Simulation summary

formula & symmetry & theory & magnetic moment per atom [Bohr magnetons per atom] \\
\hline
Ga16Os7Zr6 & #107 & r²SCAN & 0.00 \\